Simulation summary

Task: estimate the r2SCAN+rVV10 result for an m-HfO$_{2}$ ($\bar{1}$11) slab in vacuum (P21/c, 6 cation layers) (2x1 slab supercell without adsorbates) (remark: not checked against measurements).
Answer: distance between cation planes 1 and 2, counting inward from the surface (average of top and bottom faces) 3.151 angstrom, distance between cation planes 2 and 3, counting inward from the surface (average of top and bottom faces) 3.139 angstrom and distance between cation planes 3 and 4, counting inward from the surface (average of top and bottom faces) 3.140 angstrom